Computed values

- reactant complex of the gas-phase reaction Hf(CH3O)3Cp + HOSiH2OSiH2OH → Hf(OSiH2OSiH2OH)(CH3O)3 + CpH, singlet; path: direct proton transfer from the second OH; second reactant: a molecular model of a pair of neighbouring silanols; surface modeled: silica: ωB97X-D3(BJ) hafnium–oxygen distance for the bond that the reaction forms 2.36 Å, hafnium-oxygen bond order from Mayer analysis for the bond that the reaction forms 0.35, hydrogen–carbon distance for the bond that the reaction forms 3.37 Å, hydrogen-carbon bond order from Mayer analysis for the bond that the reaction forms 0.00, hydrogen–oxygen distance for the bond that the reaction forms 3.08 Å, hydrogen-oxygen bond order from Mayer analysis for the bond that the reaction forms 0.00
- the reaction CH2CH(CH2)O* → CH2CHO* + CH2* on Mo(110): optB88-vdW//rev-vdW-DF2 (remark: not checked against measurements) ΔEr (each adsorbed species calculated separately) -0.33 eV
- bare, unpassivated (110) NiAl, surface Al atom (bonded to 6 Ni and 4 Al, and to Co of the adsorbate; level with the adsorbate-free surface's top heavy atom) beside intact adsorbed Co(CO)3(NO), at a coverage of 1.08/nm²: PBEsol ΔSCF on r²SCAN+rVV10 geometries (remark: its lab check passed, but had no case like this) binding energy offset of the aluminum 2p3/2 photoemission peak from the substrate's own peak 0.01 eV
- the reaction Ir(CH2CHCHCH2)Cp(g) + 47/2 N2O(g) → Ir(s) + 9 CO2(g) + 47/2 N2(g) + 11/2 H2O(g): ωB97M-V with measured sublimation enthalpies (remark: this method missed its lab check) reaction enthalpy at 298 K -73.98 eV